harmonic transition-state theory on optB88-vdW//rev-vdW-DF2 run on bond scission of adsorbed CHCHCHC(CH)CHC that gives CCHCHC(CH)CHC* and H* on ruthenium (0001) (remark: the same calculation in rev-vdW-DF2 missed its lab check on barriers) finished: base-10 logarithm of the forward reaction rate constant in s⁻¹ at 200 °C = 11.2, base-10 logarithm of the forward reaction rate constant in s⁻¹ at 300 °C = 11.6, base-10 logarithm of the forward reaction rate constant in s⁻¹ at 400 °C = 11.9, base-10 logarithm of the per-site reverse rate constant in s⁻¹ at 300 °C and unit coverages = 8.1
harmonic transition-state theory on rev-vdW-DF2 run on bond scission of adsorbed BH₂ that gives BH* and H* on molybdenum (110) (remark: this method missed its lab check on barriers) finished: base-10 logarithm of the forward reaction rate constant in s⁻¹ at 200 °C = 9.3, base-10 logarithm of the forward reaction rate constant in s⁻¹ at 300 °C = 10.0, base-10 logarithm of the forward reaction rate constant in s⁻¹ at 400 °C = 10.5, base-10 logarithm of the per-site reverse rate constant in s⁻¹ at 300 °C and unit coverages = 10.6
harmonic transition-state theory on rev-vdW-DF2 run on C₂H₆* → 2 CH₃* on Al/Ir-terminated IrAl(110) (remark: this method missed its lab check on barriers) finished: base-10 logarithm of the forward reaction rate constant in s⁻¹ at 200 °C = -18.3, base-10 logarithm of the forward reaction rate constant in s⁻¹ at 300 °C = -13.2, base-10 logarithm of the forward reaction rate constant in s⁻¹ at 400 °C = -9.5, base-10 logarithm of the per-site reverse rate constant in s⁻¹ at 300 °C and unit coverages = -10.6, common logarithm of the reaction probability per molecule striking the surface from the gas at 300 °C = -25.2
harmonic transition-state theory on rev-vdW-DF2 run on reaction CH₂CHCHCH₂O* + O* → CH₂CHCHCHO* + OH* on the Ir(211) surface (remark: this method missed its lab check on barriers) finished: log10 k_fwd (s⁻¹ per site, unit coverages) at 200 °C = -9.6, log10 k_fwd (s⁻¹ per site, unit coverages) at 300 °C = -5.7, log10 k_fwd (s⁻¹ per site, unit coverages) at 400 °C = -2.9, base-10 logarithm of the per-site reverse rate constant in s⁻¹ at 300 °C and unit coverages = -9.6
harmonic transition-state theory on RPBE//rev-vdW-DF2 run on bond scission of adsorbed CFO that gives CF* and O* on rhodium (211) finished: base-10 logarithm of the forward reaction rate constant in s⁻¹ at 200 °C = -4.8, base-10 logarithm of the forward reaction rate constant in s⁻¹ at 300 °C = -1.9, base-10 logarithm of the forward reaction rate constant in s⁻¹ at 400 °C = 0.2, base-10 logarithm of the per-site reverse rate constant in s⁻¹ at 300 °C and unit coverages = -1.2
harmonic transition-state theory on optB88-vdW//rev-vdW-DF2 run on reaction MoH(Cp)* → Mo(Cp)* + H* on Si-terminated hexagonal MoSi2(10-11) (remark: the same calculation in rev-vdW-DF2 missed its lab check on barriers) finished: base-10 logarithm of the forward reaction rate constant in s⁻¹ at 200 °C = 6.1, base-10 logarithm of the forward reaction rate constant in s⁻¹ at 300 °C = 7.3, base-10 logarithm of the forward reaction rate constant in s⁻¹ at 400 °C = 8.3, base-10 logarithm of the per-site reverse rate constant in s⁻¹ at 300 °C and unit coverages = 6.6
harmonic transition-state theory on RPBE//rev-vdW-DF2 run on reaction Rh(Cp)* → Rh(cyclo[CCHCHCHCH])* + H* on Al/Rh-terminated RhAl(110) finished: base-10 logarithm of the forward reaction rate constant in s⁻¹ at 200 °C = -3.5, base-10 logarithm of the forward reaction rate constant in s⁻¹ at 300 °C = -0.7, base-10 logarithm of the forward reaction rate constant in s⁻¹ at 400 °C = 1.2, base-10 logarithm of the per-site reverse rate constant in s⁻¹ at 300 °C and unit coverages = 7.6
harmonic transition-state theory on rev-vdW-DF2 run on reaction Mo(CO)* → Mo* + CO* on Mo/N-terminated β-Mo2N(001) (remark: this method missed its lab check on barriers; an earlier saddle may be higher) finished: base-10 logarithm of the forward reaction rate constant in s⁻¹ at 200 °C = 8.8, base-10 logarithm of the forward reaction rate constant in s⁻¹ at 300 °C = 9.6, base-10 logarithm of the forward reaction rate constant in s⁻¹ at 400 °C = 10.2, base-10 logarithm of the per-site reverse rate constant in s⁻¹ at 300 °C and unit coverages = 9.5
harmonic transition-state theory on RPBE//rev-vdW-DF2 run on CH₂* → CH* + H* on the Si/Ti-terminated C54-TiSi₂(131) surface (lattice parameters a < b < c) finished: base-10 logarithm of the forward reaction rate constant in s⁻¹ at 200 °C = 5.4, base-10 logarithm of the forward reaction rate constant in s⁻¹ at 300 °C = 6.7, base-10 logarithm of the forward reaction rate constant in s⁻¹ at 400 °C = 7.7, base-10 logarithm of the per-site reverse rate constant in s⁻¹ at 300 °C and unit coverages = 8.4
harmonic transition-state theory on RPBE//rev-vdW-DF2 run on reaction NbCl₅* + Si* → NbCl₄* + SiCl* on Si-terminated NbSi₂(10-12) (remark: the saddle has no imaginary mode on a rigid slab) finished: log10 k_fwd (s⁻¹ per site, unit coverages) at 200 °C = -2.7, log10 k_fwd (s⁻¹ per site, unit coverages) at 300 °C = -0.1, log10 k_fwd (s⁻¹ per site, unit coverages) at 400 °C = 1.7, base-10 logarithm of the per-site reverse rate constant in s⁻¹ at 300 °C and unit coverages = -6.9
harmonic transition-state theory on RPBE//rev-vdW-DF2 run on reaction of Co(tmeda)Cl₂* with AlH(CH₃)₂* to form Co(tmeda)Cl* and AlH(CH₃)₂Cl* on Al/Co-terminated CoAl(110), tmeda: tetramethylethylenediamine (remark: may include the slab's own magnetism; only an estimate, as no saddle converged; further bonds break past the saddle) finished: log10 k_fwd (s⁻¹ per site, unit coverages) at 200 °C = 4.6, log10 k_fwd (s⁻¹ per site, unit coverages) at 300 °C = 5.7, log10 k_fwd (s⁻¹ per site, unit coverages) at 400 °C = 6.4
harmonic transition-state theory on RPBE//rev-vdW-DF2 run on reaction Ni(CH2CHCH2)(Cp)* → Ni(CH2CHCH2)* + (Cp)* on Al/Ni-terminated NiAl(110) precovered with 2.1 CH2CHCH2 per nm², 0.94 nm² cell (remark: a lower path may have been missed; DFT didn't follow the whole path; may be too fast, as any rise to the separated fragments isn't counted; the reactant is unbound in this method, so this means little) finished: base-10 logarithm of the forward reaction rate constant in s⁻¹ at 200 °C = -1.6, base-10 logarithm of the forward reaction rate constant in s⁻¹ at 300 °C = 1.1, base-10 logarithm of the forward reaction rate constant in s⁻¹ at 400 °C = 3.0